Simulation summary

Within HSE06+D3(BJ), PdPt₃Se₈ [R-3m] (shear strain of +5.4% between the [11-20] and [0001] directions) is found to have a near-Fermi-level density of states (DOS, window half-width ≈ 0.4 eV) of 0.067 states/eV per atom.
Zr₂UO₆ [C2/m] was studied in MACE-MPA-0 (machine-learned potential), where its VRH shear modulus G equals 46.90 GPa, its Young's modulus E in the Hill approximation equals 124.9 GPa, its ν_H equals 0.331, its longitudinal sound velocity v_l (polycrystalline) equals 5.354 km s⁻¹, its isotropic aggregate V_S equals 2.689 km s⁻¹ and its Debye temperature derived from elastic moduli equals 366.6 K.
SnZn₂GeO₆ [R3] was studied in r²SCAN, where its electron effective mass equals 0.23 m_0.
Within r²SCAN, Zn₃Hf₅ [P4/mmm] (biaxially strained by -3% in the (001) plane) (remark: doubtful) is found to have a strain energy of 11.86 meV/atom.
Within r²SCAN+rVV10, Nb₃WS₇Te [Pm] is found to have a formation enthalpy of -1.09 eV per atom.
Hg5ZnSe5Te [P3] (+1% biaxial strain in the (0001) plane) was studied in r²SCAN50, where its calculated minimum direct band gap equals 2.407 eV.
AlCuAgNi [Pmmm] (biaxially strained by +3% in the (001) plane) was studied in EAM (force field) (remark: doubtful: it relaxed to a cell whose proportions differ from the given one's by over 8%), where its V/N equals 14.8 Å3/atom.
Within MACE-MPA-0 (machine-learned potential), NiMn₇ [I4/mmm] (remark: not the ground state; without LO-TO splitting) is found to have an ω_max(Γ) of 230 cm-1.